Simulation summary

We ran r²SCAN+rVV10 on amorphous germanium-antimony-selenium (31 at.% Ge, 33 at.% Sb and 36 at.% Se) (remark: a learned potential made the glass; this method failed its lab check; its conductivities tend to be low) and found that its κAF(100 K) is 0.155 W/(m K), its κAF(150 K) is 0.163 W/(m K), its κAF(200 K) is 0.166 W/(m K), its κAF(250 K) is 0.168 W/(m K), its κAF(400 K) is 0.170 W/(m K) and its κAF(500 K) is 0.170 W/(m K).
When amorphous Si₃₆.₃B₂.₅Ca₂.₅O₁₈.₈N₄₀ is calculated with r²SCAN+rVV10 (remark: a learned potential made the glass), the P-wave velocity VP is 8.75 km/s and the S-wave velocity is 5.06 km/s.
We ran r2SCAN meta-GGA on amorphous IGZO (Zn:In:Ga = 59:33:8) (remark: a learned potential made the glass) and found that its low-frequency dielectric constant is 14.291.
We ran r²SCAN+rVV10 on amorphous Ca-doped SiO₂ (19 cation % Ca) (remark: a learned potential made the glass; the cells have voids) and found that its harmonic phonon specific heat at 100 K is 0.272 J/(g K), its harmonic phonon specific heat at 150 K is 0.422 J/(g K), its harmonic phonon specific heat at 200 K is 0.545 J/(g K), its harmonic phonon specific heat at 250 K is 0.647 J/(g K), its harmonic phonon specific heat at 300 K is 0.731 J/(g K) and its harmonic phonon specific heat at 400 K is 0.859 J/(g K).
When amorphous silicon-arsenic-antimony-selenium (19 at.% Si, 9 at.% As, 7 at.% Sb and 65 at.% Se) is calculated with r²SCAN+rVV10 (remark: a learned potential made the glass), the material density is 3.869 g/cm^3, the Young's modulus is 12.220 GPa, the mean number of nearest neighbours is 2.550, the average nearest-neighbor bond length is 2.377 angstrom and the energy of formation is -0.279 eV per atom.
We ran HSE06 hybrid DFT on Co(Ta) in amorphous Ta₂O₅ (remark: this method failed its lab check; a learned potential made the glass; often metastable; the carrier often lies away from the defect) and found that its site-to-site standard deviation of the ε(-3/-4) transition level relative to the valence band maximum is 0.18 eV.
We ran r²SCAN+rVV10 on amorphous C54Si46 at 2.572 g/cm³ (remark: a learned potential made the glass; the glass is under strong stress) and found that its scalar pressure P is -12.4 GPa.
When calcium-zirconium-magnesium-phosphorus glass (59 at.% Ca, 20 at.% Zr, 16 at.% Mg and 5 at.% P) is calculated with r2SCAN meta-GGA (remark: a learned potential made the glass; the alloy has partly unmixed; not converged), the Seebeck coefficient α (T = 300 K) is 2.2 μV/K.